## SrLaFeMoO6 (space group P2_1, No. 4)
UppASD on a fit to orders in HSE06 results
Néel temperature used in the spin-dynamics simulation: 578 K
frequency of the highest-energy spin-wave excitations at 300 K: 20.3 THz
highest-energy magnon linewidth at 300 K: 2.6 THz